α-cristobalite SiO2(101) with 4.9 single silanols per nm², band of the Si-O stretch of O bonded to Si and Zn (one mode per cell) at the reacting site after the step Zn-O-H* + HfCl4 → Zn-O-HfCl3* + HCl (earlier: ZnMe2 binds at O-H and loses Me as CH4, then H2O replaces the grafted group's Me with OH, releasing CH4), 1.6 nm² cell by r²SCAN+rVV10 (remark: the product may have lower forms) -> avg. bond length (stretching bonds) 1.587 Å, longitudinal interatomic force constant (Cartesian IFC) of the bond 32.4 eV/Å²
otherwise H-saturated Si(110) surface, band of the Si-H stretch of SiH bonded to three Si (one mode per cell) beside the reacting site before the step SbH3(g) → SbH2* + H* (at two bonded surface atoms (bare Si and bare Si)), 1.3 nm² supercell by DFT-PBEsol -> avg. bond length (stretching bonds) 1.507 Å